First-principles data

| Compound | Space group | Case | Method | Remark | Result |
|---|---|---|---|---|---|
| Al(C2H5)2* + TiCl4* → Al(C2H5)2Cl* + TiCl3* step on the (110) surface of Al3Ti with Al termination | - | - | rev-vdW-DF2 | this method missed its lab check | activation energy relative to the separately adsorbed reactants 0.52 eV |
| gas-phase ion-pair formation e⁻ + iPrOH → iPr⁺ + OH⁻ + e⁻ | - | parent molecule: isopropanol | PBE0-D3(BJ)//ωB97X-D3(BJ) | not checked against measurements | 0 K thermochemical threshold energy 9.64 eV |
| H interstitial in amorphous In-Ga-Zn-O (In:Ga:Zn = 1:3:2) | - | structure 2, 168 atoms per cell | r²SCAN + transition-state theory | a learned potential made the glass; the activation energy is too high, to judge by measurements | trap-limited defect diffusivity at 100 °C as log10(D in cm²/s), E_F at the CBM, trapping in charge state -1 -18.5; trap-limited defect diffusivity at 200 °C as log10(D in cm²/s), E_F at the CBM, trapping in charge state -1 -14.8; trap-limited defect diffusivity at 300 °C as log10(D in cm²/s), E_F at the CBM, trapping in charge state -1 -12.4; trap-limited defect diffusivity at 400 °C as log10(D in cm²/s), E_F at the CBM, trapping in charge state -1 -10.7 |
| (332) symmetric tilt boundary about the [1-10] axis in β-phase Sn | - | - | RPBE | not checked against measurements | separation work 0.53 J m-2 |
| Si | Fd-3m | Au interstitial at the (111) coherent twin boundary, in the q = +1 charge state | r²SCAN (VASP) | not checked against measurements | segregation energy at the lowest-energy site in the fault (negative = bound) -0.147 eV |
| anatase-type TiO2 doped with 1 Ti-site Al and 1 O-site Cl per 16 formula units | - | lowest-energy config. found, stress σ = 0, s.g. P1, ideal anatase axes a ≤ b | GGA-PBEsol | the same calculation in r2SCAN+rVV10 missed its lab check; the cell is polar, so this may be a frozen ferroelectric's response | wavenumber of the soft transverse optical phonon polarised along a 252 cm⁻¹; soft-mode wavenumber along b 185 cm⁻¹; soft-mode frequency (E ∥ c) 324 cm⁻¹; fractional soft-mode contribution to ε_ion along a 0.15; relative weight of the soft mode in the phonon part of the permittivity (E ∥ b) 0.13; ratio of the soft-mode dielectric strength to the ionic permittivity along c 0.10 |
| bare Cu(111) | - | reaction MoCl5 → MoCl4* + Cl* at a full inhibitor layer of acetic acid (bound by AcOH → C2H3O2* + ½ H2; 6.7 per nm²), 1.48 nm² cell | r²SCAN+rVV10 | not checked against measurements; the inhibitors move aside, over an unknown barrier | apparent activation energy relative to the separated reactants -0.13 eV; ΔE_TS, inhibited minus uninhibited surface, each at its best site 3.45 eV; reaction energy with the products still adsorbed, referenced to the separated reactants -1.44 eV |
| isolated neutral Zn–Ir diatomic system | - | lowest electronic state found, relative to the separated-atom limit | scalar-relativistic PBE0 | not checked against measurements | interaction energy at a separation of 0.8 Å 454.3 eV; interaction energy at a separation of 0.9 Å 272.8 eV |
| a-Al2O3 (7.2 OH/nm²) | - | Mo(CO)6 adsorbed on a full inhibitor layer of 1-octanethiol (bound by OctSH + OH* → C8H17S* + H2O; 4.5 per nm²), A = 1.11 nm², P = 10 Pa | transition-state theory on optB88-vdW//r²SCAN+rVV10 | not checked against measurements; one patch of a glass that a learned potential made; the slab has a lower form; with estimated vibrations | log10 θ_eq of the intact molecule at 250 °C, neglecting reactions -7.4 |
| Gd/Ti co-doped HfO2 (12.5/6.25 cat.%, antipolar o-phase, Pbca) with 3.12% of its O sites vacant for charge balance | - | zero stress, one Hf26Gd4Ti2O62 special quasirandom structure (SQS) | r²SCAN+rVV10 | not checked against measurements | short lattice constant of the pseudocubic cell 5.032 Å; intermediate-length cell edge in the pseudocubic setting 5.113 Å; longest pseudocubic axis 5.228 Å |
| N-substituted O site in an a-HfO2 layer stack contacted by Ti3AlC(001) electrodes | - | within the amorphous HfO2 layer, d = 8.8 Å from the electrode's outermost plane, interface 1, 3 Hf neighbours, 7.2×10¹³ cm^-2 | r²SCAN | one site in one model; the oxide holds a little charge at the Fermi level | equilibrium defect charge state at the electrode's Fermi level -1 e |
| ZrO2(-111) (monoclinic, clean surface) | - | surface O atom (bonded to 2 Zr, and to Hf of the adsorbate; level with the adsorbate-free surface's top heavy atom) beside the adsorbed product of the step Hf(NEtMe)4 → Hf(NEtMe)3* + NEtMe*, surface concentration Γ = 0.75 nm⁻² | r²SCAN+rVV10 | the product may have lower forms | O-Zr bond length (min) 2.05 Å; distance from O to its farthest bonded Zr neighbor 2.17 Å; distance from surface O to the bonded Hf atom of the adsorbate 2.02 Å |
| amorphous InGaZnO4 of low density (5.24 g/cm³) | - | In atom (neighbours O at 2.04, 2.09, 2.10, 2.11 and 2.26 Å; nearest metal Zn at 2.85 Å; 6.44 Å from the defect) at an O vacancy holding one H (charge 0; as H on metal; the missing O was bonded to 2 Ga and 2 Zn; nearest metals Ga at 1.7 Å, Zn at 2.5 Å, Ga at 2.9 Å, In at 3.3 Å and Zn at 3.5 Å) | LAK on r²SCAN geometries | a learned potential made the glass; this form is never the stable one in HSE06 | s contribution to the local spin moment in the PAW sphere 0.002 electrons; p-orbital spin population in the atom's PAW sphere 0.002 electrons; d-projected spin population within the atomic PAW sphere 0.001 electrons |
| gaseous Ta(NEt)Et3 | - | - | PBE0-D3(BJ) | - | Ta-L bond length (L bound through N) 1.755 Å; Ta-L bond length (L bound through C) 2.150 Å; IAO atomic charge at the Ta centre 1.38 e; Bader charge of the central Ta atom 2.33 e |
| gas-phase dissociative electron attachment e⁻ + InMe(OtBu) → In(OtBu)⁻ + CH3 | - | - | r²SCAN-D4//ωB97X-D3(BJ) | not checked against measurements | 0 K thermochemical threshold energy 0.34 eV |
| Ge in place of one Ti atom 1.0 Å below the Si-terminated C54-TiSi2(111) surface | - | axes a < b < c, Ge relaxes off the site | RPBE on rescaled rev-vdW-DF2 geometries | the same calculation in rev-vdW-DF2 missed its lab check on pure metals; the clean surface is partly reconstructed | ΔE_sub (Ge from Ge(s), Ti to Ti(s)) 2.14 eV; E_seg (vs. equivalent site 4.7 Å deep, negative when this site is preferred) -2.06 eV |
| macedonite (PbTiO3) | - | lead-site ruthenium | HSE | - | ZPL energy for electron capture by the +1 charge state 1.59 eV; Franck-Condon shift d_FC for capture of an electron by a center of charge +1 0.96 eV; mean energy of the phonons coupled to electron capture by a center of charge +1 71 meV; lower bound on the HR factor for electron capture at charge +1 13.5; configuration-coordinate crossing-point barrier for electron capture by the +1 charge state 0.10 eV |
| an O vacancy in a stack of monoclinic HfO2(010) between TiN(001) electrodes with 3.7 more O per nm² | - | 6.7 Å from the electrode's outer plane at interface 1, in the monoclinic HfO2, at a site bonded to 3 Hf, 9.4×10¹³ per cm² | HSE | one site in one model | equilibrium defect charge state at the electrode's Fermi level 2 e; Bader electrons gained by the electrode from the defect 1.12; shortest distance across the vacancy, Hf-Hf 3.78 Å |
| wurtzite AlN with 16.7% Lu on the cation sublattice | - | uniform switching path through layered-hexagonal, (0001) film, ε_biax = -2%, one quasirandom Al40Lu8N48 cell | r²SCAN | not checked against measurements | switching barrier E_b 537.0 meV per formula unit; total energy change on polarization reversal with the dopant configuration frozen 4.0 meV per formula unit; c-axis spontaneous polarization, half the polarization change on switching 132.2 μC cm⁻² |
| dried amorphous SiO2, with strained, exposed Si and 1.4 free OH per nm² | - | C atom (bonded to H and 2 C; one of 4 alike) of intact adsorbed benzotriazole, coverage 0.69 per nm² | PBEsol ΔSCF on r²SCAN+rVV10 geometries | not checked against measurements; one small patch, and a learned potential made the glass; the surface is metastable, as it has a lower form | core-level C 1s binding-energy shift (relative to C bonded to H and 2 C in gaseous benzotriazole, 1.38 and 1.40 Å from its heavy neighbours) 0.75 eV |
| gaseous MnO2F⁻ | - | anion of: fluorodioxomanganese | ωB97M-V//ωB97X-D3(BJ) | a ground state's spin is unsure | spin multiplicity of the lowest electronic state 4 |
| gas-phase reaction HfCp(NMe2)3 + HF → HfF(NMe2)3 + CpH | - | - | CCSD(T)//PBE0-D3(BJ) | not checked against measurements; the barrier from the reactants' complex may be much higher | one-step enthalpic barrier at 298 K, measured from the isolated reactants 39.9 kJ mol⁻¹ |
| gaseous GaMe(NH2)⁻ | - | anion of: amido(methyl)gallium | ωB97M-V//ωB97X-D3(BJ) | - | spin multiplicity of the lowest electronic state 1 |
| gas-phase reaction Ir(thd)(cod) → Ir(cod) + thd | - | cod: 1,5-cyclooctadiene, thd: 2,2,6,6-tetramethyl-3,5-heptanedionato | a collision-limit estimate on ωB97M(2)//PBE0-D3(BJ) | not checked against measurements | log10 of the upper limit to the high-pressure-limit rate constant (s⁻¹) at 200 °C -35.8; log10 of the upper limit to the high-pressure-limit rate constant (s⁻¹) at 300 °C -25.5; log10 of the upper limit to the high-pressure-limit rate constant (s⁻¹) at 400 °C -18.3 |